DFT results

1. Hf adatom on Mo(211): transition-state theory on RPBE with r2SCAN+rVV10's prefactor (remark: the same calculation in r2SCAN+rVV10 missed its lab check on barriers) rate per path of hopping in the second easiest direction (25 °C) 3.2e-28 s⁻¹, rate per path of hopping in the second easiest direction (100 °C) 3.5e-20 s⁻¹, rate per path of hopping in the second easiest direction (250 °C) 5e-11 s⁻¹, rate per path of hopping in the second easiest direction (400 °C) 6e-06 s⁻¹
2. decomposition of surface-bound Al(CH3)3Cl to surface-bound Al(CH3)2Cl and CH3 on aluminum-terminated NiAl(100): optB88-vdW//rev-vdW-DF2 (remark: the same calculation in rev-vdW-DF2 missed its lab check; a bond is so stretched that an adsorbate may be little more than its pieces) activation barrier from the adsorbed reactant 0.11 eV
3. the second intermediate in the aqueous cleavage of the Si-O bond of Si(OH)3-OH by HF, 4 further explicit waters, etchant at 1 mol/L, associative path; at this point: adduct: ωB97M-V/SMD//B3LYP-D4 Si-O Wiberg bond order (bond to the leaving group) 0.42, intrinsic atomic orbital charge on the central Si 1.93 e, intrinsic atomic orbital charge on the leaving O -0.73 e, Si-F Wiberg bond order (new bond) 0.51
4. am-InGaZnO4 with a surface OH concentration of 6.9 per nm², Mo atom (in F4HMoO; bonded to 4 F and O, and to 2 O of the surface) of the adsorbed product of the step O-MoF5* + H2O → O-MoF4(OH)* + HF (earlier: MoF6 binds at O-H and loses F as HF), coverage 0.86 × 10¹⁴ cm⁻²: HSE06 ΔSCF on r2SCAN+rVV10 geometries (remark: its lab check passed, but had no case like this; one small patch, and a learned potential made the glass; the surface is metastable, as it has a lower form; its calibration, in a metal, may not carry over; the product may have lower forms; less sure, as electrons probably drifted into a level that the hole pulls down; functionals disagree widely; less sure for a transition metal in a compound) core-level Mo 3d5/2 binding energy (from the vacuum level of the adsorbate-free surface, calibrated to one measured line) 240.01 eV
5. bare (11-20) face of 4H-SiC, intact adsorbed SiMe3(NMe2), coverage 0.93 × 10¹⁴ cm⁻²: r2SCAN on r2SCAN+rVV10 geometries (remark: at best metastable, as a reacted form is lower) shift of the vacuum level by the adsorbate (relative to the adsorbate-free surface) -1.48 eV
6. cleavage of the Ga–P bond by HF in water for the Ga(OH)2(H2O)-PH2 cluster model of GaP, alternative path (not the lowest found) with the incoming ligand adding to the metal first, 3 extra explicit waters, 1 M etchant: ωB97M-V/C-PCM//B3LYP-D4 (remark: this method missed its lab check; the metal has fewer neighbors than in many solids, so may react far more easily than its film; the metal may hold too few waters; ωB97M-V's barriers on metals are below measured ones) Gibbs energy barrier at 25 °C (largest rise from the reactants or any minimum reached first) 76.4 kJ/mol
7. amorphous In-Ga-Zn oxide (In:Ga:Zn = 2:3:1), O atom (bonded to 2 In and 1 Ga; 3.36 Å from the defect) at an O vacancy holding one H (charge +1; as H on metal; the missing O was bonded to 1 In, 1 Ga and 2 Zn; nearest metals Zn at 1.9 Å, Zn at 2.0 Å, Ga at 2.1 Å, In at 2.4 Å and In at 3.3 Å): HSE06 on r2SCAN geometries (remark: such values missed their lab check; a learned potential made the glass) quadrupole coupling C_Q of ¹⁷O 6.02 MHz
8. sapphire (Al2O3), pair made of a H interstitial and a Zn substitutional on Al, total magnetic moment 0 μB for q = 0 and 1 μB for q = -1, metastable configuration at q = 0: DFT-r2SCAN (remark: one charge is never the lowest (negative U); one vibration describes it poorly; such values missed their lab check) Huang Rhys factor (charge 0, from the geometry of charge -1) 22, effective phonon energy (charge 0, along the 0/-1 configuration coordinate) 179 meV, effective phonon energy (charge -1, along the 0/-1 configuration coordinate) 54 meV